Crystal; Symmetry; Method; Result
La2AgIn2; C2/m; DFT-r2SCAN; "occupation n_5d per La atom 2.0; occupied La 5d band centre relative to E_F -1.60 eV; occupation n_4f per La atom 0.1; occupied La 4f band centre relative to E_F -0.97 eV; occupation n_4d per Ag atom 9.7; occupied Ag 4d band centre relative to E_F -4.88 eV"
VOCl; Pmmn; r2SCAN+U+rVV10; "occupation n_3d per V atom 3.1; centre of gravity of the occupied V 3d states with respect to the top of the valence band -2.18 eV; occupation n_2p per O atom 5.0; centre of gravity of the occupied O 2p states with respect to the top of the valence band -4.31 eV; occupation n_3p per Cl atom 5.4; centre of gravity of the occupied Cl 3p states with respect to the top of the valence band -3.19 eV"
NH4Eu(SO4)2; P21/c; r2SCAN+rVV10; "occupation n_4f per Eu atom 6.2; centre of gravity of the occupied Eu 4f states with respect to the top of the valence band -0.87 eV; occupation n_3p per S atom 1.2; centre of gravity of the occupied S 3p states with respect to the top of the valence band -6.08 eV; occupation n_2p per O atom 4.8; centre of gravity of the occupied O 2p states with respect to the top of the valence band -2.79 eV"
Y3Pt4Ge13; Cc; DFT-r2SCAN; "occupation n_4p per Ge atom 2.7; occupied Ge 4p band centre relative to E_F -4.06 eV"
Ca3Mg7Ga4; C2/m; DFT-r2SCAN; "occupation n_4s per Ga atom 1.7; occupied Ga 4s band centre relative to E_F -6.12 eV; occupation n_4p per Ga atom 3.7; occupied Ga 4p band centre relative to E_F -1.75 eV"
Cu2GeTe2Se; Cmc21; r2SCAN+rVV10; "occupation n_3d per Cu atom 9.8; occupied Cu 3d band centre relative to E_F -2.60 eV; occupation n_4s per Ge atom 1.5; occupied Ge 4s band centre relative to E_F -9.72 eV; occupation n_4p per Ge atom 2.3; occupation n_5s per Te atom 1.8"
Rh2PtSn2; Cmc21; DFT-r2SCAN; "occupation n_5p per Sn atom 2.5; occupied Sn 5p band centre relative to E_F -4.25 eV"
C15H11ClN4; P-1; r2SCAN+rVV10; "occupation n_2p per C atom 2.7; centre of gravity of the occupied C 2p states with respect to the top of the valence band -5.35 eV; occupation n_1s per H atom 0.7; centre of gravity of the occupied H 1s states with respect to the top of the valence band -6.42 eV; occupation n_2p per N atom 3.3; centre of gravity of the occupied N 2p states with respect to the top of the valence band -4.78 eV"
CrPS; P213; DFT-r2SCAN; "occupation n_3d per Cr atom 4.8; centre of gravity of the occupied Cr 3d states with respect to the top of the valence band -1.77 eV; occupation n_3p per P atom 3.6; centre of gravity of the occupied P 3p states with respect to the top of the valence band -2.65 eV; occupation n_3p per S atom 4.5; centre of gravity of the occupied S 3p states with respect to the top of the valence band -3.83 eV"
Gd3BiSn4O14; R-3m; DFT-r2SCAN; "occupation n_6p per Bi atom 1.2; centre of gravity of the occupied Bi 6p states with respect to the top of the valence band -3.50 eV; occupation n_5s per Sn atom 0.7; centre of gravity of the occupied Sn 5s states with respect to the top of the valence band -6.22 eV; occupation n_5p per Sn atom 0.9; centre of gravity of the occupied Sn 5p states with respect to the top of the valence band -3.67 eV"
La6Si2N; P21/c; DFT-r2SCAN; "occupation n_5d per La atom 2.0; occupied La 5d band centre relative to E_F -1.53 eV; occupation n_4f per La atom 0.1; occupied La 4f band centre relative to E_F -1.42 eV; occupation n_3p per Si atom 3.0; occupied Si 3p band centre relative to E_F -1.68 eV"
LaMn2Ge2; I4/mmm; DFT-r2SCAN; "occupation n_5d per La atom 2.2; occupied La 5d band centre relative to E_F -2.69 eV; occupation n_4f per La atom 0.2; occupied La 4f band centre relative to E_F -1.73 eV; occupation n_3d per Mn atom 5.6; occupied Mn 3d band centre relative to E_F -3.22 eV"